Simulation summary

* C in Fd-3m, V migration by the interstitial mechanism, path: the lowest for long-range travel, charge 0: hybrid DFT (HSE06) (remark: a rival form or path lies close; the same calculation in r2SCAN missed its lab check) minimum eigenvalue of ΔPij = Pij(saddle) − ⟨Pij(ground state)⟩, averaged over orientations, P being the elastic dipole tensor (positive for expansion) -43.4 eV, middle eigenvalue of ΔP = P_saddle − ⟨P_ground state⟩, with ⟨ ⟩ the average over orientations (positive for lattice expansion) 24.1 eV, ΔP_max, largest principal elastic dipole of the transition state after subtracting the orientation-averaged ground-state dipole (positive for dilatation of the crystal) 24.1 eV
* wurtzite-structure ZnO with 25% of its cation sites occupied by Sr, zero stress, one Zn36Sr12O48 special quasirandom structure (SQS): DFT (r2SCAN) (remark: the same calculation in r2SCAN+rVV10 missed its lab check) ε∞ (E ⊥ c) 4.01, electronic contribution-only relative permittivity ε∞,33, 3 ∥ c 4.03
* unimolecular decomposition of SnO2(g) to SnO(g) and O(g): CCSD(T)//ωB97X-D3(BJ) (remark: not checked against measurements) bond strength (BDE, 0 K) 2.43 eV
* amorphous indium gallium oxide with an atomic In:Ga ratio of 1:5, Ga atom (bonded to 4 O; 2.68 Å from the defect) at interstitial H (charge +1; as a hydroxyl; nearest metals Ga at 2.3 Å, Ga at 2.6 Å, Ga at 2.6 Å, Ga at 2.7 Å and Ga at 2.9 Å): HSE06 on r2SCAN geometries (remark: such values missed their lab check; a learned potential made the glass) C_Q (e²qQ/h) of ⁷¹Ga 19.8 MHz